Calculated properties

When atomic carbon adsorbed on iridium (111) with nitrogen preadsorbed at 5.8 atoms/nm² (in-plane cell area 1.03 nm²) is calculated with rev-vdW-DF2, the d_min(C–Ir), adsorbate C to surface Ir is 1.92 Å.